Calculated properties

1. Ta2Ir (No. 140): LDA mean density of states in a window of roughly ±0.2 eV centred on E_F 0.845 states/eV per atom
2. HgIn (No. 166), biaxially strained by -1.2% in the (0001) plane: r²SCAN mean density of states in a window of roughly ±0.2 eV centred on E_F 0.396 states/eV per atom, mean magnitude of the group velocity on the Fermi surface 13.14 10⁵ m/s
3. PdNi (No. 166): revPBE mean density of states in a window of roughly ±0.2 eV centred on E_F 1.594 states/eV per atom, mean magnitude of the group velocity on the Fermi surface 2.835 10⁵ m/s, electron spin polarization in an energy window around E_F -78.35 %, largest on-site spin moment 0.841 μ_B
4. CdCo3O4 (Pm-3m): TPSS (remark: not the ground state) mean density of states in a window of roughly ±0.2 eV centred on E_F 1.304 states/eV per atom, electron spin polarization in an energy window around E_F -82.22 %, largest on-site spin moment 2.600 μ_B
5. TaW (No. 65), uniaxially strained by +3% along [010]: r²SCAN mean density of states in a window of roughly ±0.2 eV centred on E_F 0.715 states/eV per atom, mean magnitude of the group velocity on the Fermi surface 6.627 10⁵ m/s
6. AgCuS2 (P21/c): PBE+D3(BJ) mean density of states in a window of roughly ±0.2 eV centred on E_F 0.393 states/eV per atom
7. ordered Sn0.5Ge0.5 (No. 216): r2SCAN+rVV10 (remark: doubtful) mean density of states in a window of roughly ±0.2 eV centred on E_F 0.014 states/eV per atom
8. Cs2CuF6 (No. 225), (001) plane strained biaxially by -4.5%, remaining dimensions unchanged: PBEsol (remark: doubtful) mean density of states in a window of roughly ±0.2 eV centred on E_F 0.551 states/eV per atom, ΔE vs. the undeformed cell 13.71 meV atom⁻¹